First-principles data

ordered InP<sub>0.625</sub>Sb<sub>0.375</sub> in Cm, neutral Li in an interstitial position (Li<sub>i</sub>), simulation box of 32 atoms / MS1 / calculated gap between filled and empty levels: 0.000 eV
IrRhIn2 in Fm-3m, (110) surface, 9.1 Å film / DFT (r2SCAN) / mean distance to the nearest neighbour: 2.727 Å / distance between the film's outermost nuclei: 7.189 Å / shortest distance between two atoms: 2.676 Å
PtSe<sub>2</sub>Br<sub>2</sub> in C2/m / r²SCAN+rVV10 / hole mass (harmonic mean over directions): 0.784 m_e
NaCaCoH6 in F-43m, neutral Ca vacancy, 36-atom cell / LDA (VWN) / net spin moment of the cell: 2 μB / largest spin moment on one atom: 0.519 μB
AlZn<sub>5</sub>Ag<sub>4</sub>(110) surface in P4/mmm, 7.9 Å thick film / DFT (LDA) / work function: 4.6 eV
Ti<sub>3</sub>PbO<sub>7</sub> in P2<sub>1</sub>/m, Ge dopant on a Pb site (GePb), site fraction 1/4 / r²SCAN+rVV10 (remark: doubtful: the cell isn't fully relaxed) / substitution energy: 0.8 eV
Ni<sub>8</sub>Co<sub>4</sub>Fe(100) surface in C2/m, 11.6 Å thick film / HISS / calculated band gap: 0.0 eV
SbSe2 in R-3m / r²SCAN-L / density of states within about 0.2 eV of the Fermi level: 0.656 states/eV per atom
ScY<sub>2</sub>N<sub>3</sub>(11-20) surface in P-3m1, 5.0 Å thick film / hybrid DFT (HSE06) / electron affinity: 2.4 eV
Zr2Co2Sn in Cmmm, (110) surface, 11.2 Å film / DFT (r2SCAN) / work function: 3.6 eV
SnGe4S4Te in R3m, (11-20) surface, 7.8 Å film / DFT (PBEsol) / surface energy: 0.2 J/m2
LuYO<sub>3</sub>(11-20) surface in R3c, 8.5 Å thick film / r²SCAN+D3(BJ) / ionization potential: 5.8 eV
Cd2OS in Pnma, neutral Cd vacancy (4-fold site), 32-atom cell / r²SCAN+D4 (remark: doubtful) / net spin moment of the cell: 0.409 μB / largest spin moment on one atom: 0.064 μB
Zn<sub>2</sub>MgTe<sub>3</sub> in I-4m2, neutral Te monovacancy (VTe) (next to 4 Zn), 30-atom cell, μ<sub>i</sub> = μ<sub>i</sub>(pure element) / DFT (LDA) (remark: doubtful: it includes the strain energy of another functional's geometry) / formation energy: 3.4 eV
Ga<sub>2</sub>Cd<sub>3</sub>GeO<sub>8</sub> in Cm, neutral O monovacancy (VO) (site 2 of 8), 28-atom cell, μ<sub>i</sub> = μ<sub>i</sub>(pure element) / SevenNet-l3i5 (machine-learned potential) / formation energy: 2.7 eV
ordered Nb<sub>2</sub>CSi<sub>0.5</sub>Ge<sub>0.5</sub> in P-6m2 / PET-OMAD-S (machine-learned potential) (remark: without LO-TO splitting) / highest zone-center phonon: 614 cm-1
WFr<sub>2</sub>Br<sub>6</sub> in Fm-3m / DFT (r2SCAN) / density of states within about 0.2 eV of the Fermi level: 1.438 states/eV per atom
Al<sub>3</sub>RuHf<sub>2</sub> in R-3m / DFT (r2SCAN) / density of states within about 0.4 eV of the Fermi level: 0.698 states/eV per atom
NaSO<sub>4</sub>(001) surface in P-1, 11.5 Å thick film / PET-OMAD-S (machine-learned potential) / surface energy: 0.2 J/m2
ordered Hg<sub>0.75</sub>Cd<sub>0.25</sub>Te in Pc / DFT (LDA) / formation energy: -0.1 eV/atom
Na<sub>3</sub>KCs<sub>2</sub>I<sub>6</sub> in Cm / DFT (r2SCAN) / electron effective mass: 0.34 m_e
Zn<sub>2</sub>BaSiGeO<sub>7</sub> in P2<sub>1</sub>/m / MS2 / calculated band gap: 3.2 eV
ordered AgAlS<sub>0.5</sub>Se<sub>1.5</sub>(100) surface in C2, 16.3 Å thick film / DFT (PBEsol) / calculated smallest direct gap: 1.498 eV
CrMnNi4 in Amm2 / DFT (PBEsol) (remark: doubtful) / volume: 11 Å³/atom